| crystal | space group | case | theory | remark | result | lab value |
|---|---|---|---|---|---|---|
| α-quartz GeO2 | P3221 | - | B3LYP | - | calculated maximum gap around the Fermi energy 5.567 eV; calculated electronic gap between occupied and empty levels 5.567 eV | band gap 6.6 eV (hexagonal, quartz type) |
| Ba3BAsO3 | P63/mmc | - | HSE06+D3(BJ)-ATM | - | calculated maximum gap around the Fermi energy 2.311 eV; calculated electronic gap between occupied and empty levels 2.311 eV | - |
| orthorhombic SnSiO4 | #65 | N_{O} defect (4-fold site), sublattice concentration 1/16 | PBE+D3 | - | calculated maximum gap around the Fermi energy 1.089 eV; calculated electronic gap between occupied and empty levels 1.089 eV | - |
| orthorhombic SnGeO4 | #65 | neutral F_{i} defect, 24-atom host supercell | HSE06@PBE | - | calculated maximum gap around the Fermi energy 3.043 eV; calculated electronic gap between occupied and empty levels 3.043 eV; total magnetic moment per cell 1 μ_B; max. atomic spin moment ms 0.425 μ_B | - |
| tetragonal GeSi5N8 | #82 | neutral V_{Si} defect (site 1 of 2), 28-atom host supercell | HSE06 | - | calculated maximum gap around the Fermi energy 2.682 eV; calculated electronic gap between occupied and empty levels 1.472 eV; total magnetic moment per cell 4 μ_B; max. atomic spin moment ms 0.553 μ_B | - |
| monoclinic YSc2In3N6 | #8 | - | HSE06+D3(BJ) | - | calculated maximum gap around the Fermi energy 2.488 eV; calculated electronic gap between occupied and empty levels 2.488 eV | - |
| monoclinic ScInSi2O7 | #5 | neutral V_{O} defect (site 3 of 4), 33-atom host supercell | HSE06+D3(BJ) | - | calculated maximum gap around the Fermi energy 4.473 eV; calculated electronic gap between occupied and empty levels 4.473 eV | - |
| monoclinic LuScSi2O7 | #5 | N_{O} defect (site 4 of 4), sublattice concentration 1/21 | PBEsol0 | doubtful | calculated maximum gap around the Fermi energy 3.910 eV | - |
| α-quartz SiO2 | - | neutral Li_{i} defect, 27-atom host supercell | rSCAN | - | calculated maximum gap around the Fermi energy 6.024 eV; calculated electronic gap between occupied and empty levels 0.000 eV | undoped SiO2 (quartz, P3121): band gap 9.0 eV (approximate) |
| InSc3Al2N6 | P3m1 | - | PBE | - | calculated maximum gap around the Fermi energy 1.706 eV; calculated electronic gap between occupied and empty levels 1.706 eV | - |
| orthorhombic CsCaYTe3 | #63 | S_{Te} defect (4-fold site), sublattice concentration 1/18 | PBE | - | calculated maximum gap around the Fermi energy 1.457 eV; calculated electronic gap between occupied and empty levels 1.457 eV | - |
| SnS2 | - | sheet | HSE06+D3(BJ) | - | calculated maximum gap around the Fermi energy 2.401 eV; calculated electronic gap between occupied and empty levels 2.401 eV | - |
| tetragonal BaO2 | #139 | Cl_{O} defect, with 10% chlorine | r²SCAN+rVV10 | - | calculated maximum gap around the Fermi energy 1.108 eV; calculated electronic gap between occupied and empty levels 0.832 eV | - |
| monoclinic MgZn7O8 | #6 | neutral V_{O} defect (site 2 of 8), 32-atom host supercell | PBE+D3(BJ) | - | calculated maximum gap around the Fermi energy 1.563 eV; calculated electronic gap between occupied and empty levels 1.563 eV | - |
| trigonal MgZn5O6 | #156 | - | LDA | - | calculated maximum gap around the Fermi energy 1.165 eV; calculated electronic gap between occupied and empty levels 1.165 eV | - |
| rhombohedral Ge5Si9 | #160 | As_{Ge} defect (site 1 of 5), sublattice concentration 1/15 | AM05 | - | calculated maximum gap around the Fermi energy 0.491 eV; calculated electronic gap between occupied and empty levels 0.000 eV | - |
| tetragonal MgZnSe2 | #115 | Fe_{Mg} defect, with 25% iron | RPBE | - | calculated maximum gap around the Fermi energy 0.571 eV; calculated electronic gap between occupied and empty levels 0.099 eV | - |
| rhombohedral MgInAlO4 | #160 | neutral V_{O} defect (next to 1 Al and 3 Mg), 28-atom host supercell | revPBE | - | calculated maximum gap around the Fermi energy 1.388 eV; calculated electronic gap between occupied and empty levels 0.469 eV | - |
| monoclinic Sn4S7Se | #8 | - | optB88-vdW | - | calculated maximum gap around the Fermi energy 0.937 eV; calculated electronic gap between occupied and empty levels 0.937 eV | - |
| AlCl3 | - | Se_{Cl} defect in a sheet, +1% in-plane biaxial strain, 4.17% Se doping | HSE06@PBE | - | calculated maximum gap around the Fermi energy 3.674 eV; calculated electronic gap between occupied and empty levels 2.345 eV; total magnetic moment per cell 1 μ_B; max. atomic spin moment ms 0.378 μ_B | - |
| monoclinic SiGe | #8 | - | PBEsol | - | calculated maximum gap around the Fermi energy 0.498 eV; calculated electronic gap between occupied and empty levels 0.498 eV | Si0.5Ge0.5 (alloy, amorphous): optical gap 1.45 eV (film, hydrogenated a-Si,Ge:H, about 50 at.% Ge, glow discharge, Tauc plot) |
| Mg2SnSiO6 | R3 | Al substituting for Si, 1 in 4 | HSE06 | - | calculated maximum gap around the Fermi energy 5.129 eV; calculated electronic gap between occupied and empty levels 0.000 eV; total magnetic moment per cell 1 μ_B; max. atomic spin moment ms 0.071 μ_B | - |
| trigonal WMoS3Te | #156 | - | PBE+D3(BJ) | - | calculated maximum gap around the Fermi energy 0.507 eV; calculated electronic gap between occupied and empty levels 0.507 eV | - |
| rhombohedral AlIn3S6 | #146 | - | PBE+D3 | - | calculated maximum gap around the Fermi energy 1.030 eV; calculated electronic gap between occupied and empty levels 1.030 eV | - |
| chalcopyrite AgGaS2 | I-42d | - | revPBE | - | calculated maximum gap around the Fermi energy 1.188 eV; calculated electronic gap between occupied and empty levels 1.188 eV | band gap 2.64 eV (chalcopyrite, 298 K, direct) |
| trigonal InGaSSe | #156 | neutral V_{Se} defect (next to 3 Ga), 32-atom host supercell | PBE0@PBE | - | calculated maximum gap around the Fermi energy 1.405 eV; calculated electronic gap between occupied and empty levels 1.405 eV | - |
| α-Li2O | - | neutral V_{O} defect, 48-atom host supercell | PBE0 | doubtful | calculated maximum gap around the Fermi energy 3.951 eV | undoped Li2O (Fm-3m): band gap 8.0 eV (single crystal) |
| 4H-ZnS | #186 | neutral V_{S} defect (site 2 of 2), biaxially strained by +2.4% in the (0001) plane, cell of 32 atoms | HSEsol | - | calculated maximum gap around the Fermi energy 2.281 eV; calculated electronic gap between occupied and empty levels 2.281 eV | undoped ZnS (4H, P63mc): band gap 3.85 eV |
| monoclinic TiGe3Si2N8 | #6 | C_{N} defect (site 2 of 8), sublattice concentration 1/24 | HSE06 | doubtful | calculated maximum gap around the Fermi energy 1.974 eV | - |
| TaPO5 | C2/c | As substituting for P, 1 in 4 | PBE | - | calculated maximum gap around the Fermi energy 3.619 eV; calculated electronic gap between occupied and empty levels 3.619 eV | - |
| beta-HGaO2 | Pmn21 | - | PBEsol | - | calculated maximum gap around the Fermi energy 3.402 eV; calculated electronic gap between occupied and empty levels 3.402 eV | HGaO2 (α, orthorhombic, Pnma): optical gap 5.27 eV (direct allowed, sol-gel film on quartz annealed at 300 C, UV-VIS absorption) |
| InGa2PAs2 | P3m1 | Se substituting for As (next to 1 Ga and 3 In), 12.5% Se | r2SCAN | - | calculated maximum gap around the Fermi energy 0.688 eV; calculated electronic gap between occupied and empty levels 0.000 eV | - |